{"formula": "gas-phase silylation Ru(C2H5)Cp(CO)2 + SiHCl3 → Ru(SiCl3)Cp(CO)2 + C2H6", "xc": "ωB97X-D3(BJ)", "entropy of activation at 298 K and 1 bar (singlet pathway, from separated reactants) [J/(mol K)]": -185.3, "ΔZPVE from the separated reactants to the singlet TS [kJ mol⁻¹]": -2.3}